Calculated properties

## low-cristobalite SiO$_2$(101) carrying 2.4 TMS-capped sites (OSiMe3) and 2.4 OH per nm², reaction O-H* + ZnEt2 → O-ZnEt* + C2H6 (first ligand exchange), cell area 1.63 nm²
transition-state theory on r²SCAN+rVV10 results
remark: this method missed its lab check on barriers
log10 of the rate of crossing the barrier in s⁻¹ (from the gas at 1 Torr, per free site, 100 °C): -1.5
log10 of the rate of crossing the barrier in s⁻¹ (from the gas at 1 Torr, per free site, 200 °C): -1.4
log10 of the rate of crossing the barrier in s⁻¹ (from the gas at 1 Torr, per free site, 300 °C): -1.3
log10 of the rate of crossing the barrier in s⁻¹ (from the gas at 1 Torr, per free site, 400 °C): -1.1
log10 of the rate constant of crossing the barrier in s⁻¹ (from the adsorbed state, 100 °C): 1.8
log10 of the rate constant of crossing the barrier in s⁻¹ (from the adsorbed state, 200 °C): 4.0

## Ge(100)-(2×1):I with one I on each dimer atom, etch step (*Ge)2(*GeI)GeI + HF(g) → (*Ge)2(*GeI)GeF + HI(g) (HF replacing I), 1.28 nm² supercell
transition-state theory on HSE06-D3(BJ)//r²SCAN+rVV10 results
remark: r2SCAN+rVV10 missed its lab check on barriers
log10 of the rate of crossing the barrier in s⁻¹ (from the gas at 1 Torr, per free site, 25 °C): -16.6
log10 of the rate of crossing the barrier in s⁻¹ (from the gas at 1 Torr, per free site, 250 °C): -8.2
log10 of the rate of crossing the barrier in s⁻¹ (from the gas at 1 Torr, per free site, 600 °C): -3.6
log10 of the rate constant of crossing the barrier in s⁻¹ (from the adsorbed state, 25 °C): -10.7
log10 of the rate constant of crossing the barrier in s⁻¹ (from the adsorbed state, 250 °C): -1.2